Simulation summary

[r2SCAN] CaNi2Si3 (Cmcm): principal component of the electric field gradient at the calcium site = -1.47 ×10²¹ V/m², asymmetry parameter of the electric field gradient at Ca = 0.40, Ca NQCC (absolute value) = 1.45 MHz, highest-frequency Ca NQR line = 0.307 MHz, principal component of the electric field gradient at the nickel site = -2.74 ×10²¹ V/m², asymmetry parameter of the electric field gradient at Ni = 0.48
[r2SCAN shifted to the HSE06 gap] barium bismuth titanium oxide (BaBi7Ti6O24) (P1): refractive index in the long-wavelength limit = 2.48, electronic contribution to the dielectric constant = 6.16, refractive index n (λ = 589 nm) = 2.57, optical birefringence (λ → ∞) = 0.137, Δn at 589 nm = 0.152, photon energy at which the direct absorption coefficient reaches 1 μm⁻¹ = 1.32 eV
[r2SCAN+rVV10] K3H2Cl (P-3m1): basal-plane hole effective mass = 5.8 m_0
[r2SCAN] Mg6NiPd5 intermetallic (Cmmm) (remark: metallic, and in good metals electrons carry most of the heat): ratio of bulk modulus to shear modulus = 2.86, longitudinal elastic wave velocity (vl) = 4.77 km s⁻¹, transverse sound velocity = 2.33 km s⁻¹, mean sound velocity vm = 2.62 km s⁻¹, characteristic Debye temperature Θ = 314 K, minimum lattice thermal conductivity κ_min = 0.85 W m-1 K-1
[r2SCAN] Ca3Mg4Ga4 intermetallic (Immm): L* (CIELAB colour) = 84, color coordinate a* = -4, colour coordinate b* = 0.00, C* = 4
[r2SCAN+rVV10] RbGdHgSe3 (Cmcm): Gd-site μ_spin magnitude (incl. SOC) = 6.96 μB
[r2SCAN+U] FeInVF6 (C2): electron effective mass me* at 17° to [101] = 34 m_0
[r2SCAN] YCuAl2 intermetallic (Cmcm): average Y Bader charge = 1.64 e, average Cu Bader charge = -2.43 e